First-principles data

YLaO3 (P-6m2, hexagonal), V_O× center, 30-atom supercell, referenced to the pure elements; MS-PBEl (remark: doubtful: it includes the strain energy of another functional's geometry); defect formation energy 6.07 eV
Rh3MnSc2 (P-3m1, trigonal); AM05 (remark: doubtful: it includes the strain energy of another functional's geometry); energy of formation -0.71 eV per atom
CdK2SiTe4, (100) surface slab, film thickness ~13 Å, plane indexed on the ordered lattice; rVV10; ionization potential 5.33 eV
Sb7PS12 (Pm, monoclinic); r2SCAN+D3(BJ); mean electron mass 0.59 electron masses